Computed values

According to r2SCAN+rVV10, P63/mmc Ta2AlC(0001) on Pnma Ca2Ge(001) (remark: this method failed a lab check: work of separation) has a work of separation of 2.31 J/m².

According to r2SCAN+rVV10, Pca21 ZrO2(100) on P213 RuGe(100) has a work of separation of 1.44 J/m², a shortest distance across of 1.93 Å and an interface dipole of -0.06 eV.

At the r2SCAN+rVV10 level, NaInS$_{2}$(10$\bar{1}$4) with a rhombohedral MoS$_{2}$(0001) overlayer shows a work of separation of 0.32 J/m², a shortest distance across of 3.37 Å and an interface dipole of 0.10 eV.

At the r2SCAN+rVV10 level, GaSe on GeI2 shows a binding energy of 10.91 meV/Å², a spacing of 3.684 Å and an interface dipole of 0.031 eV.

At the r2SCAN+rVV10 level, the calcium hexaboride-type LaB$_{6}$(111)/Ca(001) interface shows a work of separation of 1.24 J/m², a work of adhesion (at most twice the metal's surface energy) of 1.10 J/m², a contact angle of 0 degrees and a spacing of 1.98 Å.

According to r2SCAN with HSE06 band edges, CuS2 on Si(001) (remark: this method failed its lab check) has an electron barrier of 0.16 eV and a hole barrier of 0.96 eV.

At the r2SCAN level, amorphous SiO2/largely crystalline HfO2 with an oxide layer of 75% Ge and 25% B (remark: a learned potential made the glass) shows a threshold shift of -0.161 V, an added thickness of 2.559 Å and an energy per cation from its crystalline oxide of 0.318 eV.

According to r2SCAN+rVV10, Mg$_{4}$Ta$_{2}$O$_{9}$(0001) with a NiCl$_{2}$(0001) overlayer has a work of separation of 0.34 J/m², a shortest distance across of 2.75 Å and an interface dipole of -0.24 eV.

At the r2SCAN level, largely disordered HfRu on amorphous ZrO2 (remark: a learned potential made the glass) shows a work function of the parted electrode of 3.638 eV and a unrelaxed work of separation of 4.623 J/m².

At the r2SCAN level, YPt3 on AlGaN2(000-1) shows an interface energy of 0.87 J/m².

At the HSE06 with r2SCAN's spin-orbit shift level, In2Se3-tet/MgAl$_{2}$Se$_{4}$ bilayer shows a theoretical lower sheet's gap of 2.101 eV and a theoretical upper sheet's gap of 1.504 eV.

At the r2SCAN+rVV10 level, ilmenite-type CaSnO$_{3}$(10$\bar{1}$4) with a Cr$_{3}$C$_{2}$(001) overlayer (remark: this method failed a lab check: work of separation) shows a work of separation of 2.77 J/m².